Calculated properties

## bare Ru(0001) surface, bis(cyclopentadienyl)dimethylhafnium adsorbed on a full inhibitor layer of bis(dimethylamino)dimethylsilane (bound by SiMe2(NMe2)2 → SiC6H17N2* + ½ H2; 1.9 per nm²), surface cell area 1.57 nm²
transition-state theory on optB88-vdW//r2SCAN+rVV10 results
remark: not checked against measurements; with estimated vibrations
activation energy for molecular desorption from the Arrhenius equation at 250 °C: 0.70 eV
log10 of the rate constant for non-dissociative desorption in s⁻¹ at 150 °C: 9.5
log10 of the rate constant for non-dissociative desorption in s⁻¹ at 250 °C: 11.1
log10 of the rate constant for non-dissociative desorption in s⁻¹ at 350 °C: 12.1